First-principles data

Calculations on PbTe [P63/mmc] with optB86b-vdW yield a hole effective mass (harmonic mean over directions) of 0.217 m₀. Experiment gives PbTe (Fm-3m) a hole mass of 0.2 m_e (overall value). With DFT-PBE, we obtain for ScBi₂InO₆ [#148] (remark: doubtful) a hole effective mass (harmonic mean over directions) of 3.067 m₀. Calculations on rutile SnO2 [P42/mnm] (+2% uniaxial strain along [100], other dimensions held) with DFT-PBEsol yield a hole effective mass (harmonic mean over directions) of 1.472 m₀ and a tension-positive uniaxial stress of 4.397 GPa. Calculations on Ta2O5 [Cmmm] (+3% biaxial strain in the (001) plane) with SCAN yield a hole effective mass (harmonic mean over directions) of 2.286 m₀. With DFT-PBEsol, we obtain for GaAlB₂N₄ [#156] a hole effective mass (harmonic mean over directions) of 1.100 m₀. With DFT (LDA), we obtain for KYBiTaO₆ [#99] a hole effective mass (harmonic mean over directions) of 1.074 m₀. With GFN1-xTB (tight binding), we obtain for GeTi₃O₈ [#160] (remark: doubtful) a hole effective mass (harmonic mean over directions) of 2.326 m₀. With DFT-PBE, we obtain for clinopyroxene MgGeO₃ (+3% uniaxial strain along [001]) a hole effective mass (harmonic mean over directions) of 2.165 m₀, a strain energy per atom of 5.851 meV atom⁻¹ and a tension-positive uniaxial stress of 5.785 GPa. Calculations on MnGa₂O₄ [#227] (-1.5% uniaxial strain along [110]) with DFT-PBEsol (remark: doubtful) yield a hole effective mass (harmonic mean over directions) of 3.639 m₀. With GLLB-SC, we obtain for BaSrTi₂O₆ [#123] (+3% shear strain between [110] and [001]) (remark: doubtful) a hole effective mass (harmonic mean over directions) of 1.376 m₀. Calculations on In₄PAs₃ [#8] with rSCAN (remark: doubtful: the gap is so narrow that the bands may be inverted) yield a hole effective mass (harmonic mean over directions) of 0.054 m₀. Calculations on InAl₄Sb₅ [#160] with vdW-DF2 yield a hole effective mass (harmonic mean over directions) of 0.153 m₀. With DFT-PBEsol, we obtain for GeSiO₄ [#3] (-1.5% uniaxial strain along [001], other dimensions held) (remark: doubtful) a hole effective mass (harmonic mean over directions) of 4.538 m₀. With DFT-PBEsol, we obtain for Bi₂ScAlO₆ [#146] (remark: doubtful) a hole effective mass (harmonic mean over directions) of 1.880 m₀. With DFT-PBEsol, we obtain for Cs₄InNbBr₁₂ [#166] (+1.6% uniaxial strain along [11-20], other dimensions held) a hole effective mass (harmonic mean over directions) of 2.298 m₀. Calculations on SnSi₂O₆ [#21] (at 12 GPa) with DFT-PBEsol yield a hole effective mass (harmonic mean over directions) of 1.422 m₀.